BaAl3Ge (I4mm) was studied in r²SCAN, where its interband ε2 at 3 eV equals 18 and its interband ε2 at 5 eV equals 4.9.
Within r2SCAN+rVV10, C₁₂H₈Br₂MnN₄ (Pnnm) is found to have a number of electrons in occupied 3d states per Mn atom of 5.2, an occupied Mn 3d band centre relative to the VBM of -2.22 eV, a number of electrons in occupied 2p states per C atom of 2.4, an occupied C 2p band centre relative to the VBM of -5.84 eV, a number of electrons in occupied 2p states per N atom of 3.4 and an occupied N 2p band centre relative to the VBM of -4.63 eV.
Within r²SCAN, RhTaTi (Cmcm) is found to have a Fermi-level DOS including spin-orbit effects of 0.84 per eV per atom and a cohesive energy with SOC of 6.32 eV atom⁻¹.
CsNaTe (P4/nmm) was studied in HSE, where its calculated energy band gap equals 2.9 eV.
AlAsC₂V₄ (P6̄m2) was studied in r²SCAN, where its elastic tensor component C11 equals 347 GPa, its elastic tensor component C12 equals 95.4 GPa, its elastic tensor component C13 equals 130 GPa, its elastic tensor component C33 equals 340 GPa and its elastic tensor component C44 equals 169 GPa.
Within r²SCAN, orthorhombic ZnSb (Pbca) is found to have a formation energy per atom of -0.1 eV atom⁻¹. As measured, ZnSb (Pbca) has a formation enthalpy of -3.6 kcal/mol, or -0.0781 eV/atom (298 K).
Within r2SCAN+rVV10, Se₅Te (C2) is found to have an elastic tensor component C46 of -10.1 GPa.
Within r2SCAN+U shifted to the HSE06 gap, F₇Li₄Ni₂O (Cm) is found to have a direct optical absorption onset E_onset at 1 μm⁻¹ of 3.16 eV, a calculated offset of the absorption onset above the band gap of 0.20 eV, a direct optical absorption onset E_onset at 10 μm⁻¹ of 3.58 eV, an absorption coefficient at 589 nm from direct transitions of 0.00 per μm and a maximum theoretical PV efficiency for a 0.5-micrometer-thick absorber (direct absorption only) of 3.4 %.